DFT results

When a substitutional Cl impurity at the N site in Ba₂CoAgN in P4/mmm (1 in 6) is calculated with HSEsol, the density of states N(E) averaged over approximately E_F ± 0.4 eV is 0.380 states/eV per atom.
When a neutral Ge-site vacancy in ScRu₂Ge₂ in I4/mmm (25-atom cell) is calculated with BEEF-vdW, the density of states N(E) averaged over approximately E_F ± 0.4 eV is 0.586 states/eV per atom.